DFT results

Within SevenNet-0 (machine-learned potential), neutral V_Cr in 1T-CrTe2 (27-atom simulation cell, Cr-rich chemical potentials) (remark: doubtful: it includes the strain energy of another functional's geometry) is found to have an E_form of 1.66 eV.

A neutral O interstitial in Sc5As4Se (Immm) (30-atom cell, from the pure elements) was studied in PBEsol, where its E_form equals -1.90 eV.

Neutral Cu_i in KB2SbO6 (R-3) (40-site supercell, all Δμ = 0 relative to the elemental phases) was studied in BLYP (remark: doubtful: it includes the strain energy of another functional's geometry), where its E_form equals 2.66 eV.

A neutral Sn vacancy in SnGeSi4N8 (I-4) (56-atom cell, from the pure elements) was studied in r2SCAN-L (remark: doubtful: it includes the strain energy of another functional's geometry), where its E_form equals 6.79 eV.